First-principles data

CeB2C [#166] by DFT-r2SCAN -> formation energy from the elements -0.60 eV per atom
magnesium titanium nitride MgTiN2 [#166] by DFT-r2SCAN -> formation energy from the elements -1.58 eV per atom
Sr2Pt2In [C2/c] by r2SCAN+rVV10 -> formation energy from the elements -0.89 eV per atom
Ta12CTe48 [P4], no spin by r2SCAN+rVV10 -> formation energy from the elements -0.23 eV per atom
intermetallic Sr3Pd2 [#148] by DFT-r2SCAN -> formation energy from the elements -0.54 eV per atom
intermetallic Pd5Sn7 [#5] by DFT-r2SCAN -> formation energy from the elements -0.38 eV per atom
Ti4N3S [#194], treated as non-magnetic by DFT-r2SCAN -> formation energy from the elements -1.82 eV per atom
Ag16Cd7FeSi8O32 [#5] by DFT-r2SCAN -> formation energy from the elements -1.48 eV per atom
actinium magnesium telluride AcMgTe [#139] by r2SCAN+rVV10 -> formation energy from the elements -0.93 eV per atom
titanium aluminum boride Ti3AlB4 [#47] by r2SCAN+rVV10 -> formation energy from the elements -0.92 eV per atom
Ca3V5O12 [Ia-3d] by DFT-r2SCAN -> formation energy from the elements -2.94 eV per atom
silver scandium sulfide AgScS2 [#160] by HSE06+D3 -> formation energy from the elements -1.45 eV per atom
scandium zirconium antimonide ScZr2Sb [#82] by DFT-r2SCAN -> formation energy from the elements -0.61 eV per atom
lithium cadmium chloride Li6CdCl8 [#225] by r2SCAN+rVV10 -> formation energy from the elements -1.98 eV per atom
yttrium gallium oxide Y3GaO [#63] by r2SCAN+rVV10 -> formation energy from the elements -1.62 eV per atom
Cu2ZnSiSe2S2 [#1] by DFT-r2SCAN -> formation energy from the elements -0.58 eV per atom
zirconium nickel phosphide Zr2NiP [#11] by DFT-r2SCAN -> formation energy from the elements -1.08 eV per atom
Ba8CaZn7As8F8 [#119] by DFT-PBEsol -> formation energy from the elements -1.94 eV per atom
IrO2 [P42/mnm] by DFT-r2SCAN -> formation energy from the elements -0.96 eV per atom; vs measured: formation enthalpy -240.16 kJ/mol, or -0.8297 eV/atom (298 K)
Ag3Sn2Ge3P6 [I-43m] by DFT-r2SCAN -> formation energy from the elements -0.07 eV per atom
tungsten ruthenium phosphide WRuP [#62] by DFT-r2SCAN -> formation energy from the elements -0.36 eV per atom
Ca2In [P63/mmc] by DFT-r2SCAN -> formation energy from the elements -0.44 eV per atom
tantalum vanadium carbide TaV2C [#8] by DFT-r2SCAN -> formation energy from the elements -0.31 eV per atom
TlCa12Bi7Ge12O48 [#148] by r2SCANh -> formation energy from the elements -2.18 eV per atom